Computed values

| crystal | symmetry | case | functional | remark | result |
|---|---|---|---|---|---|
| TiRuRhZn | P4mm | (110) surface, 4.3 Å film | PBEsol | doubtful | density of states within about 0.2 eV of the Fermi level 1.297 states/eV per atom |
| cubic TaW2Mo | F-43m, no. 216 | (110) facet, 9.0 Å thick | HSE06 | doubtful | density of states within about 0.2 eV of the Fermi level 0.514 states/eV per atom |
| cubic YZrZn2 | Fm-3m, no. 225 | - | BEEF-vdW | - | density of states within about 0.2 eV of the Fermi level 1.077 states/eV per atom; mean Fermi velocity 2.395 10⁵ m/s |
| orthorhombic NbPdSi | Pnma, no. 62 | (110) facet, 4.9 Å thick | r2SCAN | - | density of states within about 0.2 eV of the Fermi level 0.640 states/eV per atom |
| tetragonal Co2PtSi2 | P4/mbm, no. 127 | - | HSE06 | - | density of states within about 0.2 eV of the Fermi level 0.411 states/eV per atom |
| tetragonal SrPd2GaSn | P4/nmm, no. 129 | (100) facet, 4.6 Å thick | LDA | - | density of states within about 0.2 eV of the Fermi level 0.478 states/eV per atom |
| PdCuGa | - | slab model of the (100) surface, ~8 Å thick | r2SCAN | - | density of states within about 0.2 eV of the Fermi level 0.465 states/eV per atom |
| orthorhombic Sc2Se | Pnma, no. 62 | (100) facet, 14.4 Å thick | vdW-DF3-opt1 | - | density of states within about 0.2 eV of the Fermi level 1.102 states/eV per atom |
| orthorhombic ScZrZn2 | Cmcm, no. 63 | (010) facet, 4.7 Å thick | r2SCAN | - | density of states within about 0.2 eV of the Fermi level 1.297 states/eV per atom |
| tetragonal FePt4Ni4 | I4/mmm, no. 139 | - | r2SCAN+rVV10 | - | density of states within about 0.2 eV of the Fermi level 0.608 states/eV per atom; spin polarisation near the Fermi level -50.36 %; largest spin moment on one atom 3.350 μB |
| tetragonal RbK2PtO4 | I-4m2, no. 119 | - | r2SCAN | - | density of states within about 0.2 eV of the Fermi level 1.472 states/eV per atom |
| tetragonal In8Al | I4/mmm, no. 139 | - | r2SCAN | doubtful | density of states within about 0.2 eV of the Fermi level 0.400 states/eV per atom |
| monoclinic Sn2GeSi2 | C2/m, no. 12 | - | r2SCAN | - | density of states within about 0.2 eV of the Fermi level 0.024 states/eV per atom; shear modulus (Hill average) 43.21 GPa; Young's modulus (Hill average) 106.0 GPa; Poisson's ratio (Hill average) 0.226; Vickers hardness (empirical estimate) 6.524 GPa; longitudinal speed of sound in a polycrystal 5.111 km/s |
| cubic LaScGa2 | Fm-3m, no. 225 | (110) facet, 7.5 Å thick | PBEsol | - | density of states within about 0.2 eV of the Fermi level 1.297 states/eV per atom |
| ScGe2 | Cmcm | (001) surface, 5.7 Å film | HISS | - | density of states within about 0.2 eV of the Fermi level 0.328 states/eV per atom |
| tetragonal Ti4CuGa5 | P4/m, no. 83 | (101) facet, 13.1 Å thick | PBEsol | - | density of states within about 0.2 eV of the Fermi level 0.761 states/eV per atom |
| orthorhombic LaBi2Sb2 | Cmcm, no. 63 | (100) facet, 4.5 Å thick | PBEsol | - | density of states within about 0.2 eV of the Fermi level 0.338 states/eV per atom |
| RhAl8 | I4/mmm | (100) surface, 8.4 Å film | r2SCAN | - | density of states within about 0.2 eV of the Fermi level 0.360 states/eV per atom |
| tetragonal CaMg5La4 | P4/mmm, no. 123 | (101) facet, 15.4 Å thick | PBEsol | - | density of states within about 0.2 eV of the Fermi level 1.103 states/eV per atom |
| YScAuAg | F-43m | (110) surface, 4.9 Å film | HISS | doubtful | density of states within about 0.2 eV of the Fermi level 0.664 states/eV per atom |
| FeRhCu2 | I-4m2 | - | HSE06 | - | density of states within about 0.2 eV of the Fermi level 0.306 states/eV per atom; spin polarisation near the Fermi level -31.97 %; largest spin moment on one atom 3.607 μB |
| monoclinic Y2Pd2Cu3 | C2/m, no. 12 | (001) facet, 11.8 Å thick | LDA | - | density of states within about 0.2 eV of the Fermi level 0.653 states/eV per atom |
| hexagonal HfPtGe | P-62m, no. 189 | (10-10) facet, 5.8 Å thick | HSE06 | - | density of states within about 0.2 eV of the Fermi level 0.592 states/eV per atom |
| tetragonal RuPtNi2 | P4/mmm, no. 123 | (110) facet, 11.2 Å thick | WC | - | density of states within about 0.2 eV of the Fermi level 1.342 states/eV per atom |
| MoPd3 | R-3m | (11-20) surface, 4.1 Å film | HSE06 | - | density of states within about 0.2 eV of the Fermi level 0.828 states/eV per atom |
| B11 TiAu | P4/nmm, no. 129 | (100) facet, 9.9 Å thick | MS-B86bl | - | density of states within about 0.2 eV of the Fermi level 0.790 states/eV per atom |
| Pt5Al | C2/m | (100) surface, 22.9 Å film | rev-vdW-DF2 | - | density of states within about 0.2 eV of the Fermi level 0.828 states/eV per atom |
| tetragonal Gd2Pd2In | P4/mbm, no. 127 | (100) facet, 3.8 Å thick | PBEsol+SOC | doubtful | density of states within about 0.2 eV of the Fermi level 2.005 states/eV per atom |
| rhombohedral Pt2Sn5 | R-3m, no. 166 | (10-11) facet, 11.7 Å thick | r2SCAN+SOC | - | density of states within about 0.2 eV of the Fermi level 0.416 states/eV per atom |
| tetragonal W8Ru | I4/mmm, no. 139 | (100) facet, 9.4 Å thick | r2SCAN+SOC | - | density of states within about 0.2 eV of the Fermi level 0.900 states/eV per atom |
| rhombohedral Ru | R-3m, no. 166 | (11-20) facet, 6.7 Å thick | PBEsol | - | density of states within about 0.2 eV of the Fermi level 1.275 states/eV per atom |
| hexagonal MgNi3 | P6_3/mmc, no. 194 | (0001) facet, 4.1 Å thick | HSE06 | - | density of states within about 0.2 eV of the Fermi level 0.299 states/eV per atom; spin polarisation near the Fermi level -14.04 %; largest spin moment on one atom 0.925 μB |